DFT results

DFT (r2SCAN) predicts that Fe on Ti's site in rutile TiO2 (P42/mnm) (net spin 3 μB at charge +1 and 4 μB at charge 0) (remark: one charge is never the lowest (negative U); the spin is unsure; depends on the cell's size; such energies were too low in their lab check) has a vertical emission energy if radiative (electron capture at charge +1) of 0.88 eV.
DFT (PBEsol) gives the band of the umbrella of CH3 bonded to N (mixed with the antisymmetric deformation of CH3 bonded to Si; 2 modes per cell) at the reacting site after the step SiMe3(NMe2) → SiMe3* + NMe2* on pristine GaAs(110) (A_cell = 1.4 nm²) (remark: the product may have lower forms) a harmonic wavenumber (intensity-weighted mean) of 1364 cm-1.
r2SCAN+rVV10//rev-vdW-DF2 predicts that CH3CH2I adsorbed on the (0001) surface of Ru precovered with 3.1 Me-amd per nm² (1.59 nm² cell, Me-amd: N,N'-dimethylacetamidinate) (remark: the same calculation in rev-vdW-DF2 missed its lab check on clean surfaces; the clean surface's cell may differ in width) has a change in adsorption energy from the clean surface (positive if weaker) of 0.78 eV.
r2SCAN with half a core hole predicts that an O atom (of a hydroxyl; neighbours Ga at 1.90 Å (which has 5 O), In at 2.09 Å (6 O); H at 0.983 Å; 0.98 Å from the defect) at interstitial H (charge +1; as a hydroxyl; nearest metals Ga at 2.5 Å, Ga at 2.6 Å, Ga at 2.6 Å, Zn at 2.7 Å and In at 2.8 Å) in a-In–Ga–Zn–O with cation ratio In:Ga:Zn = 2:3:1 (remark: such values missed their lab check; a learned potential made the glass) has a shift of the onset of the O K-edge absorption (relative to the same atom without the defect) of 2.38 eV and a shift of the centroid of the O K-edge absorption (relative to the same atom without the defect) of 1.79 eV.
PBEsol ΔSCF on r2SCAN+rVV10 geometries predicts that a C atom (in C4H10Al; bonded to 2 H, C and Al; one of 2 alike) of reacted AlEt3 (split into C4H10Al (on Ge) and C2H5 (on Ge)) on bare (100)-oriented germanium surface with asymmetric dimers in a primitive (2×2) pattern (at a coverage of 0.78/nm²) (remark: its lab check passed, but had no case like this; other products may be lower) has a core-level C 1s binding energy (from the vacuum level of the adsorbate-free surface, calibrated to one measured line) of 288.42 eV.
HISS gives an O vacancy with added N near the interface of SiO2 on the (001) surface of Si (model 2) (0.8 Å deep in Si, measured from interface 1) (remark: one site in one model; includes a wider rearrangement of the stack; its depth differs with its charge; not checked against measurements) a binding energy (positive if bound) relative to a free N atom (charge 0 before and after) of 5.77 eV, a binding energy (positive if bound) relative to a free N atom (Fermi level at the VBM of Si) of 6.48 eV, a binding energy (positive if bound) relative to a free N atom (Fermi level at mid-gap of Si) of 5.77 eV and a binding energy (positive if bound) relative to a free N atom (Fermi level at the CBM of Si) of 5.77 eV.
RPBE//rev-vdW-DF2 predicts that the reaction Ti(N(CH3)2)3(Cp)* → Ti(N(CH3)2)3* + (Cp)* on Si-terminated C54-TiSi2(111) precovered with 4.4 I per nm² (1.82 nm² cell) (remark: the layer rearranges into a higher form than its reference, and a lower one may exist; only an estimate, as no saddle converged; it binds differently on the clean surface) has an energy of the transition state less that on the clean surface, both relative to the gas of 1.74 eV.
PBEsol+SOC + Landauer transport predicts that Sn at the Σ3 (112)[1-10] symmetric tilt grain boundary in fcc Ir (substituting for Ir, 1.38 solute atoms per nm²) (remark: the same calculation in r2SCAN missed its lab check on pure metals' clean boundaries; may not be converged) has a specific resistance added to the clean boundary's of 0.053 fΩ m², a specific resistance of 0.655 fΩ m², a mean electron reflection probability of 55.4 % and a Landauer conductance per area of 0.8467 ×10¹⁵ S/m².
r2SCAN+rVV10 gives polar orthorhombic (Pca21) HfO2 with Sr on 6.25% of the cation sites and W on 6.25% of the cation sites (no applied stress, one SQS realization with cell contents Hf28Sr2W2O64) a density of 10.127 g/cm³ and an effective polar phonon frequency of 290 cm-1.
HSE06 ΔSCF on r2SCAN+rVV10 geometries predicts that a C atom (in C2H5Zn; bonded to 2 H, C and Zn) of the adsorbed product of the step O-H* + ZnEt2 → O-ZnEt* + C2H6 on hydroxylated monoclinic HfO2(-111), with 2.3 terminal OH, 2.3 bridging OH and 2.3 H2O per nm² (coverage 0.76 per nm²) (remark: not checked against measurements; the product may have lower forms) has a core-level C 1s binding-energy shift (relative to C bonded to 2 H, C and Zn in gaseous ZnEt2) of -0.93 eV.
harmonic transition-state theory on RPBE//rev-vdW-DF2 gives the reaction CH3CH2I* → CH3CHI* + H* on Mo(110) precovered with 10.7 F per nm² (1.12 nm² cell) (remark: the layer rearranges into a higher form than its reference, and a lower one may exist; an adsorbed state may be short-lived; the layer has a lower arrangement that the search missed) a log10 of the backward rate constant in s⁻¹ (300 °C, per site at unit coverages) of 3.5.
r2SCAN with half a core hole predicts that an O atom (neighbours Ga at 1.83 Å (which has 4 O), Zn at 1.94 Å (4 O), Zn at 2.01 Å (4 O)) in amorphous gallium zinc oxide with an atomic Ga:Zn ratio of 1:2 (defect-free, melt-quenched sample 6, broadened by 1 eV, energy scale aligned to the experimental peak of ZnO) (remark: such values missed their lab check; a learned potential made the glass) has an onset of the O K-edge absorption (where the cross-section reaches 0.25 Mb) of 531.95 eV, a centroid of the O K-edge absorption (over 528 to 548 eV) of 538.93 eV, a peak energy of the O K-edge absorption (1st of 3 peaks) of 534.3 eV, a peak energy of the O K-edge absorption (2nd of 3 peaks) of 537.2 eV and a peak energy of the O K-edge absorption (3rd of 3 peaks) of 541.9 eV.